| crystal | symmetry | system | theory | magnetic moment [μB per atom] |
|---|---|---|---|---|
| CsTiI3 | P63/mmc | -1% biaxial strain in the (10-10) plane | DFT (LDA) | 0.27 |